Calculated properties

| compound | symmetry | system | theory | remark | result | experiment |
|---|---|---|---|---|---|---|
| HfTiO4 | P21 | (001) surface, 10.1 Å film | PBEsol+U | doubtful: it includes the strain energy of another functional's geometry | surface energy σ 2.57 J/m^2 | - |
| monoclinic Au3CuSn4 (100) surface | C2/m | thickness t = 16.1 Å | PBE+D3 | - | density of states N(E) averaged over approximately EF ± 0.2 eV 0.438 states/eV per atom | - |
| Zr3RuW2Si3 | - | slab model of the (010) surface, ~12 Å thick ({10-10} of the parent hexagonal lattice) | DFT (PBE) | - | workfunction 3.86 eV | - |
| GaSb | I-4m2 | (100) surface, 16.6 Å film | DFT (PBE) | - | workfunction 4.22 eV | GaSb (F-43m): work function = 4 eV (single crystal, (100) face, p-type) |
| rhombohedral Hf2Zr2N3 | R3m | O on the N site (O_N) (next to 3 Hf and 3 Zr), -0.8% biaxial strain in the (0001) plane (indexed on the ordered cell), 1 in 12 | DFT (PBE) | doubtful: the average over energy may be far from the value at the Fermi level itself, and can even change the other way | density of states N(E) averaged over approximately EF ± 0.4 eV 0.441 states/eV per atom | - |
| monoclinic niobium oxydiiodide (NbOI2) | C2 | 2D sheet, 3-layer | r2SCAN+D3(BJ) | - | energy of cleavage 0.27 J/m^2 | - |
| MnNiCl4 | - | In on the Mn site (In_Mn) in a sheet, doped with 16.7% indium | r2SCAN+rVV10 | - | total spin magnetic moment of the cell 36 Bohr magnetons; maximum spin magnetic moment on a single atom 4.395 Bohr magnetons | - |
| cubic Rb2NaCoF6 | Fm-3m | - | r2SCAN meta-GGA | - | volume 14.7 Å³/atom | - |
| cubic TaCoSb | F-43m | - | r2SCAN meta-GGA | doubtful | density of states N(E) averaged over approximately EF ± 0.4 eV 0.963 states/eV per atom | - |
| orthorhombic ordered Ge0.5Si0.5O2 (110) surface | C2221 | thickness t = 5.1 Å | DFT-LDA | - | CBM depth below vacuum 4.17 eV | - |
| tetragonal BaPbCaWO6 | I-4 | - | DFT (PBEsol) | - | E_form -2.46 eV atom⁻¹ | - |
| Co | Fm-3m | (111) surface, 8.1 Å film | DFT-LDA | - | calculated Eg 0.00 eV | bulk Co (A1, Fm-3m): band gap = 0 eV (metallic, no gap) |
| rhombohedral Al2CS | R3m | N on the C site (N_C), -3.6% biaxial strain in the (0001) plane (indexed on the ordered cell), 1 in 7 | DFT (PBE) | - | calculated maximum gap around the Fermi energy 0.896 eV; calculated HOMO-LUMO gap 0.000 eV | - |
| monoclinic Bi2InSbTe6 | Cm | - | PBE+D3(BJ) | - | mean interatomic distance between antimony and its 6 nearest neighbouring atoms 3.116 Å; mean interatomic distance between indium and its 6 nearest neighbouring atoms 3.040 Å | - |
| trigonal CdAl2HfO6 (11-20) surface | P-3m1 | thickness t = 3.4 Å | HSE06@PBE | - | CBM depth below vacuum 3.34 eV | - |
| Sb4Se3Te3 | Cm | sheet, 3 layers | SevenNet-l3i5+D3(BJ) (machine-learned potential) | - | energy of cleavage 0.43 J/m^2 | - |